{"formula": "Sr2Ca2SO3", "sg": "Imm2", "xc": "hybrid DFT (HSE06)", "remark": "doubtful: the cell and its end members may not have kept one structure", "formation energy referenced to the I41/amd phases of SrCaO2 and SrCaS2 [meV atom⁻¹]": 173.3}